Simulation summary

YZr<sub>5</sub>N<sub>6</sub> [C2/m] was studied in DFT-r2SCAN, where its heat of formation equals -1.94 eV per atom.